Simulation summary

With r2SCAN, we obtain for the (010) surface of orthorhombic HfZrO₄ (hafnium zirconate) (Pmmn) (7.1 Å thick film) a calculated smallest direct gap of 4.106 eV. Calculations on the (001) marcasite chromium diantimonide surface (6.3 Å thick film) with PBEsol (remark: not the ground state) yield a magnetic moment of 1.07 μB/atom. With LDA, we obtain for the (110) surface of white tin (elemental tin) (4.1 Å thick film) (remark: doubtful: the k-mesh, or the interpolation on it, may be too coarse) a density of states within about 0.2 eV of the Fermi level of 0.650 states/eV per atom. With r2SCAN, we obtain for the (001) gamma-CuTi surface (P4/nmm) (11.8 Å thick film) a density of states within about 0.2 eV of the Fermi level of 1.030 states/eV per atom. Calculations on the (11-20) surface of PtIr (R-3m) (8.2 Å film) with PBEsol yield a calculated band gap of 0.00 eV. Calculations on a neutral Si self-interstitial in orthorhombic magnesium silicon nitride (Pna2₁) (relative to the pure elements, supercell of 32 atoms) with r2SCAN yield a formation energy of 8.74 eV. Calculations on a P dopant on a Te site (site 3 of 3) in a sheet of Sb₄Se₃Te₃ (on 1 of 6 sublattice sites) with TPSS (remark: doubtful) yield a net spin moment of the cell of 0.333 μB and a largest spin moment on one atom of 0.027 μB. With PW91, we obtain for the (112̄0) rhombohedral CdTe₂Zn surface (R3m) (9.0 Å thick film) a calculated band gap of 1.62 eV.